Compound; System; Functional; Remark; NQCC C_Q for ¹⁷O [MHz]
amorphous-phase InGaZnO₄; O atom (bonded to 4 In at 2.14 to 2.40 Å), defect-free, quenched sample 8; HSE06 on r2SCAN geometries; "such values missed their lab check; a learned potential made the glass"; -1.95